formula, symmetry, case, theory, remark, result
Cu3In2GaSe6 (copper indium gallium selenide), "C2, No. 5", Pt incorporated on the Cu sublattice, "r2SCAN, against HSE06's band edges", -, "depth of the donor charge transition level from the CBM 0.52 eV; trap depth of the deepest defect level, relative to the nearest band edge 0.43 eV; defect luminescence band maximum 0.29 eV; defect capture barrier E_b (classical) 0.09 eV"
ScGa3N4, Cm, interstitial Al, a hydrogen-like model (on r2SCAN's band mass), a hydrogen-like estimate, depth of the donor charge transition level from the CBM 0.03 eV
Ba2CaO3 (barium calcium oxide), "P-3m1, No. 164", interstitial Na atom, a hydrogen-like model (on r2SCAN's band mass), a hydrogen-like estimate, "depth of the donor charge transition level from the CBM 0.01 eV; trap depth of the deepest defect level, relative to the nearest band edge 0.01 eV"
Bi2GeS4, "R-3m, No. 166", interstitial Mg atom, a hydrogen-like model (on r2SCAN+rVV10's band mass), a hydrogen-like estimate, "depth of the donor charge transition level from the CBM 0.00 eV; trap depth of the deepest defect level, relative to the nearest band edge 0.00 eV"
SrIn2O4, Pnma, Au on In's site, "r2SCAN, against HSE06's band edges", -, "depth of the donor charge transition level from the CBM 1.52 eV; defect acceptor level above the valence band edge 2.92 eV; trap depth of the deepest defect level, relative to the nearest band edge 1.62 eV"
Cu10Hg3Zn2Sn5S20, "C2, No. 5", interstitial H atom, a hydrogen-like model (on r2SCAN's band mass), a hydrogen-like estimate, "depth of the donor charge transition level from the CBM 0.01 eV; trap depth of the deepest defect level, relative to the nearest band edge 0.01 eV"
cubic In2O3, -, interstitial K atom, a hydrogen-like model (on r2SCAN's band mass), a hydrogen-like estimate, "depth of the donor charge transition level from the CBM 0.03 eV; trap depth of the deepest defect level, relative to the nearest band edge 0.03 eV"
Ag2Al2Se3S, C2, Be on Al's site, "r2SCAN, against HSE06's band edges", -, "depth of the donor charge transition level from the CBM 2.27 eV; trap depth of the deepest defect level, relative to the nearest band edge 0.24 eV; defect acceptor level above the valence band edge 0.24 eV"
Y3InO6, R-3, interstitial Be, "r2SCAN, against HSE06's band edges", -, "depth of the donor charge transition level from the CBM 1.17 eV; trap depth of the deepest defect level, relative to the nearest band edge 1.17 eV"
Ga4SnSb2Te, I-42m, interstitial Mg, a hydrogen-like model (on r2SCAN+rVV10's band mass), a hydrogen-like estimate, "depth of the donor charge transition level from the CBM 0.00 eV; trap depth of the deepest defect level, relative to the nearest band edge 0.01 eV"
Pb5Zr3Ti2O15, Cm, Al on Ti's site, "r2SCAN, against HSE06's band edges", -, "depth of the donor charge transition level from the CBM 3.35 eV; defect acceptor level above the valence band edge 0.51 eV; trap depth of the deepest defect level, relative to the nearest band edge 0.51 eV; defect luminescence band maximum 2.49 eV; defect capture barrier E_b (classical) 1.54 eV"
In7GaP8 (indium gallium phosphide), "F-43m, No. 216", interstitial Be atom, a hydrogen-like model (on r2SCAN+rVV10's band mass), a hydrogen-like estimate, "depth of the donor charge transition level from the CBM 0.01 eV; trap depth of the deepest defect level, relative to the nearest band edge 0.04 eV"
Ge2SeS, "Pmc2_1, No. 26", antisite Ge on the S sublattice, "r2SCAN+rVV10, against HSE06's band edges", -, "depth of the donor charge transition level from the CBM 1.29 eV; defect acceptor level above the valence band edge 0.62 eV; trap depth of the deepest defect level, relative to the nearest band edge 0.62 eV"
SrLaGa3O7 (strontium lanthanum gallium oxide), "Cmm2, No. 35", interstitial Cl atom, "r2SCAN, against HSE06's band edges", -, "depth of the donor charge transition level from the CBM 3.81 eV; defect acceptor level above the valence band edge 1.24 eV; trap depth of the deepest defect level, relative to the nearest band edge 1.24 eV"
HgZn3S4 (mercury zinc sulfide), "Pmn2_1, No. 31", Na incorporated on the Zn sublattice, "r2SCAN, against HSE06's band edges", -, "depth of the donor charge transition level from the CBM 1.97 eV; defect acceptor level above the valence band edge 0.45 eV; trap depth of the deepest defect level, relative to the nearest band edge 0.45 eV"
Ge3N4, "P31c, No. 159", Ni incorporated on the Ge sublattice, "r2SCAN, against HSE06's band edges", -, "depth of the donor charge transition level from the CBM 3.26 eV; defect acceptor level above the valence band edge 1.19 eV; trap depth of the deepest defect level, relative to the nearest band edge 1.19 eV"
B8 BaO, -, interstitial Na atom, a hydrogen-like model (on r2SCAN's band mass), a hydrogen-like estimate, "depth of the donor charge transition level from the CBM 0.02 eV; trap depth of the deepest defect level, relative to the nearest band edge 0.02 eV"
LaNb7O12 (lanthanum niobium oxide), "P2_1/c, No. 14", interstitial Ag atom, "r2SCAN, against HSE06's band edges", -, "depth of the donor charge transition level from the CBM 0.46 eV; defect acceptor level above the valence band edge 0.74 eV; trap depth of the deepest defect level, relative to the nearest band edge 0.46 eV"
Zn2GaPN4, I-4, P on N's site, "r2SCAN, against HSE06's band edges", -, "depth of the donor charge transition level from the CBM 3.03 eV; trap depth of the deepest defect level, relative to the nearest band edge 0.85 eV; defect luminescence band maximum 2.65 eV; defect capture barrier E_b (classical) 4.57 eV"
NbSe2Cl2, "P-1, No. 2", Mo incorporated on the Nb sublattice, "r2SCAN+rVV10, against HSE06's band edges", -, "depth of the donor charge transition level from the CBM 1.33 eV; defect acceptor level above the valence band edge 1.73 eV; trap depth of the deepest defect level, relative to the nearest band edge 0.54 eV"
alpha-Y2Si2O7, -, interstitial Ni atom, "r2SCAN, against HSE06's band edges", -, "depth of the donor charge transition level from the CBM 1.65 eV; trap depth of the deepest defect level, relative to the nearest band edge 2.72 eV"
Sc3RhO6 (scandium rhodium oxide), "R-3, No. 148", Ir incorporated on the Rh sublattice, "r2SCAN, against HSE06's band edges", -, "depth of the donor charge transition level from the CBM 2.79 eV; defect acceptor level above the valence band edge 2.96 eV; trap depth of the deepest defect level, relative to the nearest band edge 1.06 eV"
Ti(CO3)2, "R-3, No. 148", interstitial H atom, "r2SCAN+rVV10, against HSE06's band edges", -, "depth of the donor charge transition level from the CBM 0.74 eV; trap depth of the deepest defect level, relative to the nearest band edge 0.74 eV; E_f(H_i⁺, E_F = E_VBM) -2.47 eV"
HfZr3O8 (hafnium zirconium oxide), "I-42m, No. 121", interstitial Ag atom, "r2SCAN, against HSE06's band edges", -, "depth of the donor charge transition level from the CBM 0.87 eV; trap depth of the deepest defect level, relative to the nearest band edge 1.52 eV; defect acceptor level above the valence band edge 4.95 eV"